Simulation summary

Within optB86b-vdW on r²SCAN geometries, Hf solute in rhodium [Fm-3m] (remark: the same calculation in r2SCAN missed its lab check on differences between solutes) is found to have an activation energy for vacancy-mediated diffusion at equilibrium, referenced to the most stable site of 3.73 eV.
Sn on Si's site next to a vacancy of O in α-quartz SiO2 [P3221] (charge +1, spin 1/2, about C1 symmetry, nucleus: Sn with 3 O at 1.93 to 1.95 Å, part of the defect and with the most spin) was studied in DFT-HSE06 (remark: this charge is never the stable one), where its net unpaired spin inside the atomic Voronoi polyhedron equals 0.625 electrons, its PAW-sphere s spin population of the atom equals 0.275 electrons, its p-projected spin magnetization within the atom's PAW sphere equals 0.186 electrons, its d-orbital spin population in the atom's PAW sphere equals 0.004 electrons and its f-orbital spin population in the atom's PAW sphere equals 0.011 electrons.
tetragonal Hf0.5Zr0.5O2 in P42/nmc with non-compensating O vacancies at 4.69% of the O sites (zero external stress, random alloy modelled by one Hf16Zr16O61 SQS) was studied in DFT (LDA) (remark: not checked against measurements), where its average ion-clamped dielectric constant ε_∞ equals 6.35.
Within rev-vdW-DF2, SiBr4 as a crystalline solid (molecular crystal, space group Pa-3, 8 formula units per primitive cell) (remark: this method missed its lab check on differences between like compounds; this functional's sublimation energies depend on the pseudopotentials) is found to have an energy of sublimation in the static-lattice approximation of 63.6 kJ mol⁻¹, a ΔH_subl at T = 298 K of 58.7 kJ mol⁻¹, an energy cost of breaking up the lattice into free molecules without geometry relaxation of 63.7 kJ mol⁻¹ and a molecular relaxation energy (gas-phase minimum minus isolated molecule at its crystal geometry) of -0.1 kJ mol⁻¹.